With PBEsol on r2SCAN geometries, we obtain for substitutional Y on the Rh site in RhAl (Pm-3m, cubic) (remark: not checked against measurements; may not be converged with the cell's size) a dissolution energy of Y with elemental bulk Y and Rh as reference states of 3.85 eV.